First-principles data

Calculations on a Ga atom (bonded to 4 O; 3.38 Å from the defect) at an O vacancy holding two H (charge 0; as two H on metals; the missing O was bonded to 2 In and 2 Zn; nearest metals Zn at 2.1 Å, In at 2.2 Å, Zn at 2.6 Å, In at 3.2 Å and Ga at 3.4 Å) in amorphous InGaZnO4 of low density (5.24 g/cm³) with HSE06 on r2SCAN geometries (remark: such values missed their lab check; a learned potential made the glass; includes a lasting rearrangement of the glass) yield a quadrupole coupling C_Q of ⁷¹Ga of 16.1 MHz.